First-principles data

Compound & Symmetry & Theory & Remark & Energy relative to the Pmma structure [meV/atom] \\
\hline
PtNb & No. 166 & RPA@r2SCAN & - & 324.9 \\
CuMo & No. 166 & HSE06 & doubtful: it includes the strain energy of another functional's geometry & 110.8 \\